r2SCAN predicts that Mn substituting for Co in Co2FeAl (space group Fm-3m) (1 in 16) has a density of states within about 0.4 eV of the Fermi energy of 0.297 states/eV per atom, a spin polarization ratio near the Fermi energy of 17.79 %, a total magnetization of the cell of 44 μB and a largest atomic spin magnetic moment of 3.349 μB.